Relaxed structures from a DFT study of Re on Al's site in Al7BN8 (Cm)

They can include metastable forms and reference structures, such as a clean host or a free molecule. Learned potentials proposed many of the starting structures, and made any amorphous part.

A periodic cell (Al41B6N48Re, charge +3, atomic moments summing to 0.9 μB), relaxed in r2SCAN with forces of up to 0.64 eV/Å left:
96
Lattice="9.7657 0 0.0055 4.8829 -9.1373 0.0027 -0.0177 0 -10.5579" pbc="T T T"
N 12.904 -6.109 -10.514
N 8.014 -3.06 -10.535
Al 9.889 -3.059 -10.538
N 3.139 -0.018 -10.546
Al 5.012 -0.022 -10.547
Al 12.228 -7.642 -9.777
N 5.558 -7.686 -9.726
Al 7.509 -7.639 -9.695
Al 7.364 -4.538 -9.651
Al 7.352 -1.585 -9.664
N 10.37 -7.59 -9.62
Al 2.469 -4.611 -9.634
N 5.469 -4.56 -9.614
N 10.367 -4.598 -9.615
N 5.485 -1.557 -9.629
Al 2.493 -1.493 -9.645
N 10.366 -1.494 -9.624
N 13.046 -7.904 -8.051
Re 5.073 -7.696 -7.909
Al 4.919 -4.513 -7.857
Al 9.802 -4.529 -7.862
Al 9.772 -1.622 -7.888
Al 4.969 -1.5 -7.858
N 7.882 -7.722 -7.795
Al 9.871 -7.593 -7.837
N 7.891 -4.459 -7.796
N 7.891 -1.737 -7.799
N 3.055 -1.362 -7.783
N 2.999 -4.67 -7.725
N 10.443 -9.111 -6.993
N 5.487 -6.093 -6.978
Al 7.424 -6.064 -6.962
N 10.608 -6.024 -6.965
B 7.322 -3.066 -6.985
N 5.688 -3.046 -6.998
N 10.417 -3.044 -6.977
N 0.893 -0.06 -7.004
Al 7.38 -0.14 -6.971
B 2.574 -0.04 -6.963
Al 2.485 -2.964 -6.944
B 12.071 -5.66 -6.747
N 7.878 -9.129 -5.406
N 12.707 -6.015 -5.396
N 7.852 -3.046 -5.4
Al 9.779 -9.127 -5.26
N 12.893 -9.125 -5.265
Al 9.745 -3.044 -5.259
Al 4.835 -6.06 -5.205
N 7.994 -6.081 -5.246
Al 9.861 -6.074 -5.197
N 3.127 -3.024 -5.236
Al 5.001 -3.029 -5.239
Al 0.093 -0.011 -5.184
N 5.482 -7.577 -4.379
Al 7.376 -7.576 -4.355
N 10.364 -7.625 -4.35
Al 12.227 -7.636 -4.365
N 5.488 -4.58 -4.353
N 5.493 -1.486 -4.353
Al 7.366 -1.497 -4.357
N 10.387 -1.548 -4.359
Al 7.369 -4.585 -4.348
Al 2.468 -4.465 -4.293
N 10.364 -4.527 -4.329
Al 2.504 -1.54 -4.343
Al 4.948 -7.625 -2.585
Al 9.839 -7.603 -2.564
Al 9.827 -4.579 -2.552
Al 4.958 -4.542 -2.57
Al 4.955 -1.535 -2.57
Al 9.843 -1.529 -2.583
N 12.803 -7.732 -2.539
N 7.92 -7.486 -2.521
N 7.914 -4.705 -2.516
N 3.045 -4.431 -2.491
N 3.04 -1.654 -2.509
N 7.926 -1.405 -2.536
N 5.713 -6.094 -1.753
B 7.334 -0.029 -1.757
B 7.348 -6.09 -1.745
N 10.435 -6.092 -1.702
Al 12.272 -6.086 -1.706
Al 7.386 -3.05 -1.702
B 2.454 -3.042 -1.707
N 5.547 -3.044 -1.701
N 10.595 -3.044 -1.725
N 0.669 -0.003 -1.748
Al 2.51 -0.004 -1.714
N 5.712 -0.001 -1.742
N 7.861 -0.043 -0.177
N 7.874 -6.083 -0.122
N 2.977 -3.056 -0.088
Al 9.735 -0.088 -0.076
Al 9.775 -6.077 0
Al 5.018 -6.045 -0.035
Al 4.872 -3.045 0.003

A periodic cell (Al41B6N48Re, charge +4), relaxed in r2SCAN with forces of up to 0.68 eV/Å left:
96
Lattice="9.7657 0 0.0055 4.8829 -9.1373 0.0027 -0.0177 0 -10.5579" pbc="T T T"
Al 5.003 -6.077 -10.543
N 12.89 -6.083 -10.537
N 8.009 -3.058 -10.54
Al 9.888 -3.062 -10.54
Al 0.05 -0.002 -10.54
N 3.139 -0.003 -10.488
Re 4.985 -0.003 -10.542
N 10.37 -7.605 -9.669
N 5.49 -1.536 -9.671
N 5.464 -7.634 -9.626
Al 7.307 -7.553 -9.571
Al 12.393 -7.569 -9.633
Al 2.477 -4.617 -9.623
N 10.366 -4.604 -9.627
N 5.483 -4.537 -9.629
Al 7.36 -4.524 -9.62
Al 2.426 -1.59 -9.573
Al 7.513 -1.574 -9.636
N 10.348 -1.505 -9.623
N 7.922 -7.727 -7.805
Al 4.948 -7.607 -7.822
Al 9.807 -7.606 -7.753
N 12.792 -7.506 -7.806
N 3.025 -4.717 -7.795
Al 4.936 -4.593 -7.847
Al 9.82 -4.549 -7.845
N 7.91 -4.428 -7.792
N 7.909 -1.639 -7.808
Al 4.925 -1.535 -7.755
Al 9.831 -1.534 -7.819
N 3.041 -1.417 -7.808
N 5.54 -6.093 -6.993
Al 7.375 -6.064 -6.963
N 10.59 -6.088 -7.026
B 12.216 -6.079 -6.988
Al 2.491 -3.08 -6.967
N 5.707 -3.053 -7.028
B 7.333 -3.067 -6.99
N 10.422 -3.048 -6.99
N 0.83 -0.001 -7.014
B 2.435 -0.002 -6.975
N 5.535 -0.001 -7.003
Al 7.379 -0.004 -6.977
N 12.735 -6.101 -5.395
N 7.852 -3.044 -5.398
N 2.977 -0.003 -5.418
Al 4.867 -6.089 -5.281
N 8.034 -6.091 -5.254
Al 9.908 -6.079 -5.259
N 3.152 -3.052 -5.258
Al 5.026 -3.063 -5.261
Al 9.75 -3.054 -5.278
Al 0.118 -0.001 -5.258
Al 4.875 -0.003 -5.267
N 8.015 -0.003 -5.262
Al 12.274 -7.66 -4.372
N 5.487 -7.589 -4.368
Al 7.353 -7.576 -4.414
N 10.389 -7.644 -4.353
N 5.5 -4.601 -4.359
Al 7.379 -4.604 -4.37
Al 2.497 -4.539 -4.374
N 10.384 -4.541 -4.357
Al 2.468 -1.567 -4.419
N 10.368 -1.551 -4.366
N 5.505 -1.497 -4.354
Al 7.39 -1.484 -4.374
Al 9.731 -7.489 -2.664
Al 4.847 -1.653 -2.665
Al 5.034 -7.601 -2.591
Al 4.958 -4.569 -2.599
Al 9.84 -4.572 -2.597
Al 9.917 -1.539 -2.589
N 12.853 -7.796 -2.486
N 7.867 -7.47 -2.532
N 7.921 -4.695 -2.511
N 3.039 -4.45 -2.514
N 2.981 -1.675 -2.537
N 7.971 -1.349 -2.488
Al 2.499 -0.004 -1.79
B 7.856 -0.003 -1.755
N 5.709 -6.071 -1.728
B 7.312 -6.058 -1.735
N 10.43 -6.106 -1.723
Al 12.276 -6.101 -1.7
B 2.43 -3.085 -1.741
N 10.592 -3.07 -1.726
N 5.547 -3.035 -1.725
Al 7.393 -3.042 -1.703
N 0.68 -0.001 -1.702
N 5.286 -0.002 -1.719
N 7.887 -0.003 -0.165
N 7.859 -6.101 -0.105
Al 4.846 -3.144 -0.051
N 2.978 -3.042 -0.109
Al 9.729 -5.997 -0.049

A periodic cell (Al41B6N48Re, charge +2, atomic moments summing to 1.8 μB), relaxed in r2SCAN with forces of up to 0.33 eV/Å left:
96
Lattice="9.7657 0 0.0055 4.8829 -9.1373 0.0027 -0.0177 0 -10.5579" pbc="T T T"
Al 5.013 -6.097 -10.541
N 12.899 -6.079 -10.537
N 8.016 -3.062 -10.539
Al 9.896 -3.044 -10.537
N 3.201 -0.003 -10.525
Al 9.715 0.001 -10.545
N 5.474 -7.654 -9.637
Al 7.358 -7.629 -9.627
N 10.388 -7.509 -9.592
Al 12.326 -7.525 -9.588
Al 2.478 -4.601 -9.635
N 5.483 -4.552 -9.632
N 10.367 -4.589 -9.63
Al 7.36 -4.542 -9.633
N 5.502 -1.635 -9.593
Al 7.439 -1.616 -9.594
Al 2.473 -1.513 -9.63
N 10.354 -1.484 -9.635
Al 4.941 -4.593 -7.852
N 7.906 -7.738 -7.802
Al 4.959 -7.609 -7.84
Al 9.798 -7.606 -7.783
N 12.805 -7.49 -7.775
N 3.027 -4.702 -7.798
Al 9.825 -4.549 -7.849
N 7.91 -4.442 -7.796
N 7.921 -1.654 -7.781
Al 4.915 -1.535 -7.785
Al 9.841 -1.531 -7.836
N 3.023 -1.405 -7.804
N 5.537 -6.094 -6.991
Al 7.371 -6.083 -6.973
N 10.586 -6.082 -7.014
B 12.218 -6.078 -6.979
Al 2.487 -3.06 -6.975
N 5.703 -3.058 -7.017
B 7.336 -3.066 -6.983
N 10.419 -3.046 -6.988
N 0.822 -0.001 -7.011
B 2.437 -0.003 -6.986
N 5.536 -0.001 -7.011
Al 7.382 -0.004 -6.974
N 12.741 -6.087 -5.395
N 7.858 -3.057 -5.398
N 2.978 -0.003 -5.411
Al 4.874 -6.094 -5.276
N 8.02 -6.095 -5.254
Al 9.894 -6.079 -5.259
Al 5.011 -3.063 -5.262
N 3.138 -3.047 -5.257
Al 9.757 -3.049 -5.274
Al 0.12 -0.002 -5.258
Al 4.875 -0.003 -5.282
N 8.013 -0.003 -5.255
N 5.49 -7.593 -4.357
Al 7.363 -7.586 -4.387
N 10.382 -7.639 -4.375
Al 12.265 -7.644 -4.382
N 5.496 -4.599 -4.356
Al 7.376 -4.609 -4.365
Al 2.493 -4.534 -4.369
N 10.379 -4.542 -4.353
Al 2.478 -1.557 -4.39
N 5.498 -1.503 -4.375
Al 7.382 -1.5 -4.385
N 10.371 -1.548 -4.355
Al 4.975 -7.624 -2.583
Al 9.789 -7.542 -2.645
Al 4.956 -4.568 -2.588
Al 9.84 -4.575 -2.586
Al 4.905 -1.6 -2.645
Al 9.859 -1.516 -2.581
N 12.814 -7.762 -2.521
N 7.905 -7.493 -2.525
N 7.921 -4.698 -2.514
N 3.037 -4.446 -2.517
N 3.021 -1.651 -2.529
N 7.934 -1.384 -2.524
N 5.744 -0.001 -1.862
B 7.406 -0.005 -1.841
N 5.708 -6.089 -1.738
B 7.324 -6.08 -1.725
N 10.424 -6.104 -1.712
Al 12.272 -6.097 -1.703
B 2.441 -3.063 -1.728
N 10.589 -3.051 -1.735
N 5.54 -3.039 -1.716
Al 7.387 -3.046 -1.704
N 0.656 -0.002 -1.69
Al 2.501 -0.004 -1.723
N 7.855 -6.098 -0.117
N 2.97 -3.046 -0.121
N 7.74 -0.001 -0.095
Al 9.729 -6.022 -0.021
Al 4.845 -3.119 -0.025
Re 5.246 -0.008 -0.013

A periodic cell (Al41B6N48Re), relaxed in r2SCAN with forces of up to 0.17 eV/Å left:
96
Lattice="9.7657 0 0.0055 4.8829 -9.1373 0.0027 -0.0177 0 -10.5579" pbc="T T T"
Re 10.268 -9.136 -10.536
Al 4.997 -6.114 -10.525
N 12.885 -6.102 -10.525
N 8.003 -3.037 -10.526
Al 9.88 -3.024 -10.522
N 3.17 -0.001 -10.474
Al 9.728 0 -10.537
N 5.485 -7.651 -9.622
Al 7.385 -7.655 -9.622
Al 12.225 -7.565 -9.604
Al 2.459 -4.615 -9.639
N 5.467 -4.571 -9.63
N 10.351 -4.567 -9.628
Al 7.342 -4.525 -9.636
Al 7.343 -1.573 -9.607
Al 2.503 -1.485 -9.625
N 10.368 -1.487 -9.62
N 10.344 -7.416 -9.541
N 5.463 -1.72 -9.545
Al 4.932 -4.582 -7.853
Al 9.816 -4.555 -7.85
N 7.887 -7.741 -7.759
Al 4.947 -7.604 -7.845
Al 9.786 -7.601 -7.797
N 12.796 -7.487 -7.775
N 3.015 -4.697 -7.793
N 7.899 -4.443 -7.79
N 7.913 -1.653 -7.778
Al 4.905 -1.537 -7.801
Al 9.83 -1.534 -7.843
N 3.006 -1.399 -7.762
N 5.522 -6.087 -6.981
Al 7.358 -6.086 -6.963
N 10.573 -6.075 -6.985
B 12.205 -6.085 -6.98
Al 2.476 -3.053 -6.966
N 5.691 -3.061 -6.988
B 7.322 -3.054 -6.984
N 10.406 -3.049 -6.979
N 0.804 0.001 -7.001
B 2.43 -0.001 -6.979
N 5.518 0 -6.993
Al 7.363 -0.001 -6.987
N 12.739 -6.085 -5.386
N 7.856 -3.054 -5.389
N 2.976 -0.001 -5.382
Al 4.872 -6.092 -5.266
Al 9.754 -3.045 -5.264
Al 0.116 0 -5.252
Al 4.873 -0.001 -5.265
N 8.004 -0.001 -5.258
N 8.009 -6.089 -5.239
Al 9.883 -6.078 -5.239
Al 5.001 -3.059 -5.241
N 3.126 -3.049 -5.242
N 5.499 -7.591 -4.357
Al 7.373 -7.587 -4.356
N 10.375 -7.631 -4.355
Al 12.258 -7.641 -4.374
Al 2.489 -4.537 -4.352
Al 2.49 -1.552 -4.359
N 5.492 -1.506 -4.357
Al 7.376 -1.499 -4.377
N 10.381 -1.546 -4.354
N 5.491 -4.599 -4.34
Al 7.371 -4.602 -4.349
N 10.374 -4.538 -4.337
Al 4.992 -7.626 -2.577
Al 9.809 -7.585 -2.586
Al 4.954 -4.56 -2.567
Al 9.837 -4.578 -2.565
Al 4.926 -1.553 -2.589
Al 9.876 -1.512 -2.574
N 12.848 -7.736 -2.546
N 7.913 -7.494 -2.507
N 7.919 -4.687 -2.507
N 3.037 -4.452 -2.509
N 3.029 -1.645 -2.51
N 7.966 -1.403 -2.547
N 5.834 0 -1.891
B 7.426 -0.002 -1.857
N 5.704 -6.088 -1.728
B 7.324 -6.08 -1.698
N 10.424 -6.099 -1.699
Al 12.271 -6.108 -1.692
B 2.442 -3.06 -1.7
N 5.541 -3.038 -1.701
Al 7.389 -3.032 -1.693
N 10.587 -3.049 -1.725
N 0.674 0 -1.692
Al 2.535 -0.001 -1.639
N 7.811 0 -0.156
N 7.833 -6.076 -0.119
N 2.95 -3.064 -0.123
Al 9.709 -6.035 0.002
Al 4.827 -3.103 -0.001

A periodic cell (Al41B6N48Re, charge -2), relaxed in r2SCAN with forces of up to 0.33 eV/Å left:
96
Lattice="9.7657 0 0.0055 4.8829 -9.1373 0.0027 -0.0177 0 -10.5579" pbc="T T T"
Al 0.061 -0.002 -10.557
Al 4.991 -6.074 -10.521
N 12.88 -6.112 -10.518
Al 9.874 -3.069 -10.516
N 7.997 -3.03 -10.52
N 3.065 -0.001 -10.456
Al 2.466 -4.612 -9.663
N 10.351 -4.635 -9.651
N 5.468 -4.508 -9.654
Al 7.35 -4.531 -9.66
N 5.493 -7.619 -9.619
Al 7.385 -7.638 -9.628
Al 12.222 -7.602 -9.621
Al 2.502 -1.502 -9.632
Al 7.34 -1.54 -9.626
N 10.375 -1.522 -9.618
N 10.365 -7.602 -9.536
N 5.482 -1.541 -9.544
Al 4.94 -7.599 -7.856
Al 4.939 -4.557 -7.88
Al 9.822 -4.586 -7.877
Al 9.822 -1.544 -7.855
N 7.889 -7.743 -7.755
Al 9.808 -7.652 -7.822
N 12.793 -7.499 -7.767
N 3.019 -4.703 -7.808
N 7.902 -4.44 -7.805
N 7.909 -1.644 -7.771
Al 4.925 -1.491 -7.827
N 3.007 -1.401 -7.76
N 5.515 -6.075 -7
Al 7.357 -6.077 -6.989
N 10.569 -6.097 -6.985
B 12.191 -6.112 -6.978
Al 2.472 -3.066 -6.991
N 10.396 -3.067 -6.998
N 5.685 -3.044 -6.989
B 7.307 -3.031 -6.983
N 0.79 -0.003 -7.01
B 2.429 -0.003 -6.987
Al 7.354 -0.003 -6.95
N 5.517 -0.003 -6.923
N 12.718 -6.106 -5.382
N 7.835 -3.037 -5.387
N 2.965 -0.003 -5.374
Al 4.85 -6.095 -5.285
N 7.999 -6.066 -5.271
N 3.116 -3.076 -5.275
Al 9.732 -3.048 -5.282
Al 0.092 -0.003 -5.254
Al 9.874 -6.087 -5.236
Al 4.99 -3.054 -5.24
Al 4.864 -0.003 -5.21
N 7.978 -0.004 -5.218
N 5.489 -7.588 -4.396
Al 7.356 -7.56 -4.391
N 5.481 -4.611 -4.36
Al 7.36 -4.592 -4.355
Al 2.477 -4.549 -4.357
N 10.364 -4.53 -4.355
Al 2.473 -1.583 -4.394
N 10.373 -1.554 -4.394
Al 12.229 -7.653 -4.307
N 10.332 -7.617 -4.306
N 5.452 -1.525 -4.31
Al 7.348 -1.492 -4.309
Al 5.085 -7.626 -2.579
N 7.801 -7.371 -2.57
Al 4.944 -4.572 -2.578
Al 9.827 -4.568 -2.574
N 2.921 -1.772 -2.574
Al 9.968 -1.517 -2.576
N 12.957 -7.718 -2.524
Al 9.707 -7.574 -2.5
N 7.92 -4.656 -2.527
N 3.038 -4.487 -2.529
Al 4.826 -1.568 -2.505
N 8.075 -1.425 -2.525
N 6.112 -0.004 -2.104
B 7.579 -0.002 -1.817
N 5.694 -6.066 -1.716
B 7.301 -6.076 -1.736
N 10.448 -6.052 -1.738
Al 12.283 -6.125 -1.697
B 2.419 -3.065 -1.739
N 5.568 -3.089 -1.74
N 10.578 -3.073 -1.71
Al 7.402 -3.018 -1.699
N 0.767 -0.002 -1.713
Al 2.699 -0.002 -1.681
Re 10.048 -9.136 -0.534
N 7.859 -6.084 -0.121
N 2.977 -3.059 -0.123
N 7.932 -0.001 -0.09
Al 9.764 -6.215 -0.021
Al 4.882 -2.932 -0.024

A periodic cell (Al41B6N48Re, charge -4), relaxed in r2SCAN with forces of up to 0.20 eV/Å left:
96
Lattice="9.7657 0 0.0055 4.8829 -9.1373 0.0027 -0.0177 0 -10.5579" pbc="T T T"
N 12.876 -6.156 -10.496
Al 4.983 -6.08 -10.512
Al 9.866 -3.065 -10.509
N 7.994 -2.986 -10.498
Al -0.016 -0.004 -10.52
N 3.088 -0.002 -10.438
Al 2.469 -4.634 -9.654
N 10.349 -4.636 -9.65
N 5.467 -4.509 -9.654
Al 7.353 -4.508 -9.65
N 5.505 -7.612 -9.624
Al 7.387 -7.64 -9.614
Al 2.503 -1.504 -9.618
N 10.387 -1.533 -9.62
Al 12.288 -7.741 -9.535
N 10.394 -7.613 -9.531
N 5.509 -1.531 -9.539
Al 7.404 -1.4 -9.54
Al 4.84 -7.662 -7.877
Al 4.921 -4.582 -7.875
Al 9.805 -4.562 -7.871
Al 9.721 -1.481 -7.874
Al 9.849 -7.641 -7.813
N 3.007 -4.622 -7.806
N 7.893 -4.519 -7.804
Al 4.969 -1.502 -7.818
N 3.037 -1.384 -7.752
N 7.917 -7.758 -7.748
N 12.737 -7.277 -7.662
N 7.852 -1.864 -7.668
Al 7.433 -0.002 -7.158
N 5.499 -6.114 -7.01
Al 7.34 -6.123 -6.985
N 10.541 -6.047 -6.967
B 12.189 -6.036 -6.956
N 5.658 -3.097 -6.97
B 7.303 -3.105 -6.959
Al 2.455 -3.017 -6.988
N 10.38 -3.028 -7.008
N 0.834 -0.003 -6.997
B 2.45 -0.003 -6.991
N 5.558 -0.002 -6.939
N 2.995 -0.003 -5.358
Al 4.842 -6.105 -5.292
N 7.98 -6.076 -5.255
N 12.713 -6.045 -5.343
N 3.097 -3.066 -5.259
N 7.829 -3.096 -5.348
Al 9.724 -3.037 -5.289
Al 0.088 -0.003 -5.274
N 7.979 -0.002 -5.305
Al 9.854 -6.068 -5.235
Al 4.971 -3.074 -5.238
Al 4.899 -0.003 -5.236
N 5.497 -7.597 -4.394
Al 7.362 -7.574 -4.378
Al 12.236 -7.644 -4.381
Al 2.477 -1.568 -4.382
Al 7.352 -1.499 -4.384
N 10.379 -1.545 -4.39
N 10.335 -7.604 -4.333
N 5.467 -4.625 -4.343
Al 7.347 -4.611 -4.322
Al 2.465 -4.53 -4.325
N 10.349 -4.516 -4.339
N 5.451 -1.538 -4.335
N 12.949 -7.695 -2.606
Al 5.073 -7.633 -2.579
N 7.817 -7.382 -2.56
Al 4.942 -4.573 -2.56
Al 9.824 -4.567 -2.556
N 2.935 -1.763 -2.564
Al 9.953 -1.51 -2.574
N 8.064 -1.449 -2.609
Al 9.732 -7.59 -2.511
N 7.918 -4.666 -2.496
N 3.037 -4.478 -2.5
Al 4.849 -1.552 -2.514
N 6.083 -0.002 -2.171
B 7.561 -0.001 -1.888
Al 12.293 -6.152 -1.685
N 5.697 -6.072 -1.708
B 7.316 -6.075 -1.719
N 10.456 -6.059 -1.739
B 2.434 -3.065 -1.72
N 5.575 -3.083 -1.741
N 10.58 -3.068 -1.704
Al 7.411 -2.991 -1.687
N 0.758 -0.003 -1.694
Al 2.697 -0.003 -1.654
Re 5.204 0.001 -0.531
N 7.886 -0.002 -0.348
N 7.871 -6.08 -0.114
N 2.99 -3.062 -0.118
Al 9.785 -6.234 -0.013
Al 4.904 -2.914 -0.015

A periodic cell (Al41B6N48Re, charge -3, atomic moments summing to 0.4 μB), relaxed in r2SCAN with forces of up to 0.29 eV/Å left:
96
Lattice="9.7657 0 0.0055 4.8829 -9.1373 0.0027 -0.0177 0 -10.5579" pbc="T T T"
Al 4.977 -6.067 -10.52
N 12.867 -6.119 -10.511
Al 9.86 -3.076 -10.517
N 7.984 -3.024 -10.514
N 3.053 -0.002 -10.487
Al 7.38 -7.635 -9.654
Al 2.457 -4.619 -9.651
Al 2.498 -1.507 -9.657
N 5.485 -7.616 -9.629
Al 12.215 -7.608 -9.615
N 10.342 -4.638 -9.647
N 5.458 -4.505 -9.649
Al 7.34 -4.524 -9.648
Al 7.334 -1.534 -9.619
N 10.367 -1.526 -9.626
N 10.362 -7.595 -9.523
N 5.48 -1.546 -9.53
Al 4.937 -7.6 -7.863
Al 4.937 -4.556 -7.874
Al 9.821 -4.586 -7.872
Al 9.82 -1.542 -7.861
N 7.886 -7.734 -7.791
Al 9.803 -7.655 -7.811
N 12.792 -7.499 -7.765
N 3.016 -4.705 -7.797
N 7.9 -4.439 -7.794
N 7.909 -1.645 -7.769
Al 4.922 -1.488 -7.816
N 3.005 -1.41 -7.795
N 5.518 -6.078 -7.004
Al 7.361 -6.092 -6.982
N 10.57 -6.092 -6.982
B 12.198 -6.104 -6.974
Al 2.479 -3.051 -6.984
N 10.402 -3.064 -7.001
N 5.688 -3.049 -6.985
B 7.316 -3.039 -6.977
N 0.779 -0.002 -7.033
B 2.433 -0.002 -7.013
N 5.512 -0.003 -6.903
Al 7.349 -0.003 -6.942
N 2.944 -0.002 -5.491
N 12.734 -6.098 -5.383
N 7.853 -3.046 -5.387
Al 4.868 -6.101 -5.28
N 8.001 -6.089 -5.26
N 3.119 -3.054 -5.262
Al 9.752 -3.041 -5.278
Al 0.115 -0.003 -5.26
Al 9.875 -6.082 -5.235
Al 4.993 -3.06 -5.239
Al 4.831 -0.004 -5.167
N 7.995 -0.004 -5.219
N 5.511 -7.593 -4.395
N 5.483 -4.614 -4.355
Al 2.483 -4.538 -4.351
N 10.368 -4.528 -4.352
N 10.394 -1.549 -4.391
Al 7.397 -7.619 -4.346
N 10.359 -7.599 -4.323
Al 12.242 -7.648 -4.313
Al 7.365 -4.604 -4.349
Al 2.515 -1.523 -4.349
N 5.479 -1.545 -4.325
Al 7.361 -1.497 -4.315
Al 5.107 -7.616 -2.578
Al 4.935 -4.553 -2.571
Al 9.817 -4.587 -2.569
Al 9.99 -1.526 -2.574
N 12.97 -7.725 -2.527
Al 9.675 -7.625 -2.53
N 7.783 -7.274 -2.521
N 7.913 -4.619 -2.523
N 3.032 -4.523 -2.524
N 2.902 -1.867 -2.525
Al 4.795 -1.516 -2.533
N 8.089 -1.419 -2.529
N 6.114 -0.004 -2.102
B 7.582 -0.001 -1.841
N 10.435 -6.083 -1.746
Al 12.271 -6.149 -1.697
N 5.678 -6.04 -1.705
B 7.295 -6.036 -1.728
B 2.413 -3.106 -1.73
N 5.553 -3.058 -1.745
N 10.563 -3.1 -1.7
Al 7.388 -2.993 -1.699
N 0.775 -0.002 -1.721
Al 2.729 -0.001 -1.748
Re 10.058 -9.134 -0.516
N 7.853 -6.059 -0.101
N 2.971 -3.083 -0.105
N 7.928 -0.001 -0.085
Al 9.754 -6.225 -0.027
Al 4.872 -2.921 -0.028
Al 0.08 -0.003 -0.012

A periodic cell (Al41B6N48Re, charge -1, atomic moments summing to 0.8 μB), relaxed in r2SCAN with forces of up to 0.30 eV/Å left:
96
Lattice="9.7657 0 0.0055 4.8829 -9.1373 0.0027 -0.0177 0 -10.5579" pbc="T T T"
Al 4.995 -6.091 -10.529
N 12.882 -6.105 -10.523
Al 9.878 -3.051 -10.526
N 8 -3.038 -10.525
N 3.088 -0.002 -10.437
Al 2.468 -4.609 -9.655
Al 7.351 -4.534 -9.652
N 5.482 -7.63 -9.62
Al 7.374 -7.644 -9.619
Al 12.233 -7.581 -9.614
N 10.348 -7.545 -9.556
N 10.354 -4.606 -9.64
N 5.47 -4.535 -9.642
N 5.468 -1.595 -9.562
Al 7.351 -1.562 -9.618
Al 2.492 -1.498 -9.623
N 10.364 -1.511 -9.618
Al 4.939 -7.601 -7.851
Al 4.934 -4.57 -7.866
Al 9.818 -4.572 -7.863
N 7.885 -7.739 -7.756
Al 9.794 -7.637 -7.823
N 12.79 -7.494 -7.772
N 3.015 -4.7 -7.805
N 7.9 -4.445 -7.802
N 7.906 -1.65 -7.775
Al 4.913 -1.505 -7.828
Al 9.822 -1.541 -7.848
N 3.004 -1.405 -7.76
N 5.516 -6.08 -6.993
Al 7.356 -6.081 -6.977
N 10.569 -6.092 -6.997
B 12.196 -6.101 -6.983
Al 2.474 -3.062 -6.98
N 10.399 -3.06 -6.99
N 5.687 -3.048 -7
B 7.314 -3.043 -6.986
N 0.795 -0.001 -7.01
B 2.43 -0.003 -6.986
N 5.52 -0.002 -6.964
Al 7.358 -0.003 -6.965
N 12.726 -6.099 -5.387
N 7.844 -3.045 -5.39
N 2.97 -0.003 -5.385
Al 4.859 -6.093 -5.276
N 8.003 -6.073 -5.26
N 3.12 -3.069 -5.263
Al 4.993 -3.058 -5.251
Al 9.742 -3.049 -5.273
Al 0.104 -0.002 -5.255
Al 9.875 -6.084 -5.247
Al 4.868 -0.003 -5.249
N 7.99 -0.003 -5.236
N 5.496 -7.589 -4.385
Al 7.363 -7.572 -4.387
N 5.485 -4.602 -4.351
Al 7.364 -4.597 -4.355
Al 2.482 -4.546 -4.358
Al 2.48 -1.571 -4.39
N 10.379 -1.552 -4.383
N 10.346 -7.623 -4.343
Al 12.241 -7.647 -4.34
N 10.368 -4.539 -4.349
N 5.465 -1.519 -4.346
Al 7.36 -1.497 -4.342
Al 5.062 -7.625 -2.58
Al 9.749 -7.61 -2.553
N 7.84 -7.417 -2.555
Al 4.951 -4.55 -2.572
Al 9.833 -4.59 -2.57
N 2.957 -1.727 -2.559
Al 4.866 -1.532 -2.557
Al 9.945 -1.517 -2.577
N 12.929 -7.725 -2.538
N 7.921 -4.671 -2.52
N 3.039 -4.473 -2.522
N 8.047 -1.42 -2.54
N 6.05 -0.003 -2.097
B 7.532 -0.003 -1.864
N 5.703 -6.066 -1.726
B 7.315 -6.082 -1.731
N 10.438 -6.104 -1.719
Al 12.285 -6.122 -1.699
B 2.433 -3.061 -1.733
N 10.586 -3.073 -1.722
N 5.555 -3.037 -1.72
Al 7.402 -3.022 -1.701
N 0.744 -0.002 -1.704
Al 2.667 -0.003 -1.648
Re 5.255 0 -0.375
N 7.851 -6.085 -0.116
N 2.968 -3.058 -0.119
N 7.873 -0.003 -0.094
Al 9.741 -6.127 -0.002
Al 4.858 -3.016 -0.004
Al 0.04 -0.002 0.001
